DFT results

| Crystal | Symmetry | Case | Functional | Remark | IP [eV] |
|---|---|---|---|---|---|
| rhombohedral Al₂TeSe | #160 | 2D slab, 1 layer | PBE+D3(BJ) | doubtful | 5.34 |
| rock-salt CaSe | Fm-3m | (001) surface, 14.7 Å film | DFT-PBEsol | - | 4.77 |
| tetragonal Li₂CaGeO₄(100) surface | #121 | 12.8 Å film | HSE06@PBE | - | 8.39 |
| wurtzite MgTe(101̄0) surface | - | 15.8 Å film | DFT-PBE | - | 5.83 |